First-principles data

Crystal & Symmetry & Case & Method & Remark & Result \\
\hline
Ba2NiB2O6 & C2/m & - & DFT (PBEsol) & without LO-TO splitting & highest zone-center phonon frequency 1177 cm⁻¹ \\
Hf3S5Te & P31m & sheet, 2 layers & r2SCAN+D3(BJ) & - & cleavage energy 0.3 J/m² \\
ordered TiCl1.5I1.5 & P-62m, hexagonal & point defect Te_I, 1-in-9 replacement & r2SCAN+D3(BJ) & - & lattice constant a 6.953 Å; lattice constant c 5.963 Å; mean distance from the doped site to its 2 nearest neighbours 2.634 Å; change in volume per atom -1.448 % \\
Ti3VTe8 & R-3m, rhombohedral & point defect v_Ti (q = 0), 24-atom simulation cell, with respect to the elemental phases & PET-OMat-S (machine-learned potential) & doubtful: it includes the strain energy of another functional's geometry & formation energy 3.4 eV \\